ScTaC2 (Pmmn), neutral C vacancy (next to 4 Sc and 2 Ta), 32-atom cell, from the pure elements
functional: PET-OMAD-S (machine-learned potential)
formation energy: 0.80 eV

cadmium monoxide (CdO) (I4/mcm), (101) surface, 8.0 Å film
functional: rev-vdW-DF2
electron affinity: 4.96 eV

Hf5Fe4Pd (101) (P4/mmm), 9.1 Å film
functional: SevenNet-l3i5 (machine-learned potential)
surface energy: 1.92 J/m²

SnPtS2Se2 (C2), Fe substituting for Sn, 1 in 4
functional: r2SCAN0
theoretical widest gap near the Fermi level: 1.460 eV
theoretical gap between filled and empty levels: 1.460 eV
net spin moment of the cell: 4 μB
largest spin moment on one atom: 3.623 μB

tetragonal PbTiO3 (P4mm)
functional: RS-DDH
median energy of the optical transitions: 7.978 eV

LaAu2GaSi (P4/nmm), (100) surface, 10.8 Å film
functional: BLYP
work function: 3.48 eV

NbCo4Al5 (P4/mmm), neutral Co-on-Al antisite (site 1 of 3), 40-atom cell
functional: DFT-r2SCAN
mean outward shift of the defect site's first shell of neighbours: -0.025 Å
largest shift of a host atom: 0.026 Å

TiAuAl (P63/mmc), (11-20) surface, 4.4 Å film
functional: DFT (LDA)
density of states within about 0.2 eV of the Fermi level: 1.249 states/eV per atom

Y2ZnAl (Fm-3m), neutral Al vacancy, 32-atom cell
functional: DFT-r2SCAN
density of states within about 0.4 eV of the Fermi level: 0.695 states/eV per atom

Ag4In (R-3m), (0001) surface, 11.7 Å film
functional: DFT-r2SCAN
work function: 4.39 eV

Y6CuSe3S2 (010) (C2/m), 5.9 Å film
functional: PET-OMat-S (machine-learned potential)
surface energy: 0.88 J/m²

Sc2SbSe (R-3m)
functional: DFT-PBEsol
density of states within about 0.4 eV of the Fermi level: 0.460 states/eV per atom